Computed values

## Al3Cd2GaTe8 [C2]
PBEsol0 results
calculated band gap: 2.99 eV

## Ca5In [C2/m]
HSE06 results
energy of formation: -0.15 eV per atom